{"compound": "HfWC", "space_group": "P3m1", "system": "neutral O interstitial, 27-atom cell", "method": "DFT (PBEsol)", "remark": "doubtful: the average over energy may be far from the value at the Fermi level itself, and can even change the other way", "D(E) averaged from about 0.4 eV below to about 0.4 eV above E_F [states/eV per atom]": 0.419}
{"compound": "Be10HfZr", "space_group": "P6/mmm", "system": "neutral Hf-on-Be antisite (site 2 of 3), 36-atom cell", "method": "r2SCAN meta-GGA", "D(E) averaged from about 0.4 eV below to about 0.4 eV above E_F [states/eV per atom]": 0.253}
{"compound": "WTaO4", "space_group": "P-6m2, #187", "method": "DFT-LDA", "remark": "doubtful", "D(E) averaged from about 0.4 eV below to about 0.4 eV above E_F [states/eV per atom]": 0.341}
{"compound": "Al4CuRu", "space_group": "P4/mmm, #123", "system": "neutral Cu antisite on the Al site (Cu(Al)), 24-atom supercell", "method": "DFT (PBE)", "D(E) averaged from about 0.4 eV below to about 0.4 eV above E_F [states/eV per atom]": 0.383}
{"compound": "AlTi2C MAX phase", "system": "neutral Ti vacancy defect (Vac(Ti)), 32-atom supercell", "method": "DFT (PBE)", "D(E) averaged from about 0.4 eV below to about 0.4 eV above E_F [states/eV per atom]": 0.547}
{"compound": "CuTiSb", "space_group": "P6_3/mmc, #194", "system": "Ti-site Zr (Zr(Ti)), substituted fraction x = 1/12", "method": "DFT (PBE)", "D(E) averaged from about 0.4 eV below to about 0.4 eV above E_F [states/eV per atom]": 0.951}
{"compound": "Mg2PtSi", "space_group": "P63/mmc", "system": "Ni substituting for Pt, 1 in 8", "method": "DFT-LDA", "D(E) averaged from about 0.4 eV below to about 0.4 eV above E_F [states/eV per atom]": 0.237}
{"compound": "ZrHfYLi", "space_group": "P3m1, #156", "method": "DFT (PBEsol)", "D(E) averaged from about 0.4 eV below to about 0.4 eV above E_F [states/eV per atom]": 1.093}
{"compound": "Ti3CN2", "space_group": "C2/m", "method": "DFT-LDA", "D(E) averaged from about 0.4 eV below to about 0.4 eV above E_F [states/eV per atom]": 0.355}
{"compound": "TiZrHfN3", "space_group": "P3m1, #156", "system": "N-site S (S(N)) (next to 3 Hf and 3 Zr), S doping level: 8.33%", "method": "DFT (PBEsol)", "D(E) averaged from about 0.4 eV below to about 0.4 eV above E_F [states/eV per atom]": 0.365}
{"compound": "Ti2ZrHfN4", "space_group": "Cmmm, #65", "system": "Hf-site vanadium, substituted fraction x = 1/4", "method": "DFT (PBE)", "D(E) averaged from about 0.4 eV below to about 0.4 eV above E_F [states/eV per atom]": 0.429, "spin polarization ratio near the Fermi energy [%]": 0.95, "net spin magnetic moment per cell [μ_B]": 0.667, "largest atomic spin magnetic moment [μ_B]": 0.798}
{"compound": "SnTa3", "space_group": "Pm-3n, #223", "system": "Sn-site In (In(Sn)), In doping level: 25%", "method": "revTPSS", "remark": "doubtful", "D(E) averaged from about 0.4 eV below to about 0.4 eV above E_F [states/eV per atom]": 0.994}
{"compound": "MoTiW2O8", "space_group": "Cm, #8", "system": "O-site N (N(O)) (site 6 of 8), N doping level: 12.5%", "method": "rev-vdW-DF2", "D(E) averaged from about 0.4 eV below to about 0.4 eV above E_F [states/eV per atom]": 0.198}
{"compound": "ZrHfC2", "space_group": "P4/mmm, #123", "system": "neutral Zr vacancy defect (Vac(Zr)), 32-atom supercell", "method": "DFT (PBE)", "D(E) averaged from about 0.4 eV below to about 0.4 eV above E_F [states/eV per atom]": 0.245}
{"compound": "GaMo2C MAX phase", "space_group": "P6_3/mmc, #194", "system": "neutral Ga vacancy defect (Vac(Ga)), 32-atom supercell", "method": "r2SCAN meta-GGA", "D(E) averaged from about 0.4 eV below to about 0.4 eV above E_F [states/eV per atom]": 0.535}
{"compound": "dinickel boride", "space_group": "I4/mcm, #140", "system": "Ni-site Cu (Cu(Ni)), substituted fraction x = 1/16", "method": "r2SCAN meta-GGA", "D(E) averaged from about 0.4 eV below to about 0.4 eV above E_F [states/eV per atom]": 0.549}
{"compound": "lithium gallium ditelluride", "space_group": "R3m, #160", "method": "DFT-LDA", "D(E) averaged from about 0.4 eV below to about 0.4 eV above E_F [states/eV per atom]": 0.108}
{"compound": "MoTiCN", "space_group": "P3m1, #156", "method": "r2SCAN meta-GGA", "D(E) averaged from about 0.4 eV below to about 0.4 eV above E_F [states/eV per atom]": 0.185, "spin polarization ratio near the Fermi energy [%]": 2.99, "largest atomic spin magnetic moment [μ_B]": 0.734}
{"compound": "Mg4CdSeTe4", "space_group": "R-3m, #166", "method": "r2SCAN meta-GGA", "D(E) averaged from about 0.4 eV below to about 0.4 eV above E_F [states/eV per atom]": 0.049}
{"compound": "CsCl-type rhodium aluminide", "method": "optB86b-vdW", "D(E) averaged from about 0.4 eV below to about 0.4 eV above E_F [states/eV per atom]": 0.340}
{"compound": "TiHf3N4", "space_group": "Pm-3m, #221", "system": "neutral Hf vacancy defect (Vac(Hf)), 32-atom supercell", "method": "DFT-LDA", "D(E) averaged from about 0.4 eV below to about 0.4 eV above E_F [states/eV per atom]": 0.352}
{"compound": "Mo3WC4", "space_group": "P6_3/mmc, #194", "method": "DFT (PBE)", "D(E) averaged from about 0.4 eV below to about 0.4 eV above E_F [states/eV per atom]": 0.347}
{"compound": "TiZrSi4", "space_group": "Amm2, #38", "system": "neutral Si vacancy defect (Vac(Si)) (site 3 of 4), 30-atom supercell", "method": "r2SCAN+SOC", "D(E) averaged from about 0.4 eV below to about 0.4 eV above E_F [states/eV per atom]": 0.283}
{"compound": "GeSi2C2Sn", "space_group": "P3m1, #156", "method": "PW91", "D(E) averaged from about 0.4 eV below to about 0.4 eV above E_F [states/eV per atom]": 0.133}
{"compound": "IrNbTa2", "space_group": "Fm-3m, #225", "method": "DFT (PBEsol)", "D(E) averaged from about 0.4 eV below to about 0.4 eV above E_F [states/eV per atom]": 0.518}
{"compound": "MnP-type platinum monogermanide", "space_group": "Pnma, #62", "method": "LDA (VWN)", "D(E) averaged from about 0.4 eV below to about 0.4 eV above E_F [states/eV per atom]": 0.274}
{"compound": "VTaZrSi6", "space_group": "P2, #3", "method": "r2SCAN meta-GGA", "D(E) averaged from about 0.4 eV below to about 0.4 eV above E_F [states/eV per atom]": 0.279, "E_mix (ref. ZrTa2Si6 and ZrV2Si6, both C222) [meV/atom]": 7.748}
{"compound": "CuInY2", "space_group": "P4/mmm, #123", "system": "neutral Cu antisite on the In site (Cu(In)), 32-atom supercell", "method": "r2SCAN+SOC", "D(E) averaged from about 0.4 eV below to about 0.4 eV above E_F [states/eV per atom]": 0.724}
{"compound": "Ru3LaSi2", "space_group": "P6/mmm, #191", "system": "Si-site Ga (Ga(Si)), Ga doping level: 25%", "method": "DFT (PBE)", "D(E) averaged from about 0.4 eV below to about 0.4 eV above E_F [states/eV per atom]": 0.904}
{"compound": "CrScC2", "space_group": "P6_3/mmc, #194", "system": "C-site O (O(C)), substituted fraction x = 1/16", "method": "TPSS", "remark": "doubtful: the cell isn't fully relaxed", "D(E) averaged from about 0.4 eV below to about 0.4 eV above E_F [states/eV per atom]": 0.471, "spin polarization ratio near the Fermi energy [%]": 11.15, "net spin magnetic moment per cell [μ_B]": 5.455, "largest atomic spin magnetic moment [μ_B]": 1.463}
{"compound": "BiAu2In", "space_group": "P-6m2, #187", "method": "DFT (PBEsol)", "D(E) averaged from about 0.4 eV below to about 0.4 eV above E_F [states/eV per atom]": 0.352}
{"compound": "Mo4NbY", "space_group": "F-43m, #216", "method": "DFT (PBEsol)", "D(E) averaged from about 0.4 eV below to about 0.4 eV above E_F [states/eV per atom]": 0.649}